DFT results

Formula & System & Method & Remark & Closest bonding distance of adsorbate Cl to surface Ir [angstrom] \\
\hline
HCl on the bare IrO2(110) surface & coverage 0.83 per nm², reacted: split into Cl (on Ir) and H (on O), 1 Cl-H bond opened & rev-vdW-DF2 & the thin slab distorts & 2.31 \\